Computed values

Na3Si3N5 (space group No. 2)
functional: r²SCAN, Reuss's bound at 300 K
Reuss bulk modulus at 300 K by r2SCAN: 109.0 GPa

Hf-Ti compound HfTi2 (space group No. 191)
functional: PBEsol
resistivity at 300 K of a square wire 8 nm wide: 54.4 μΩ cm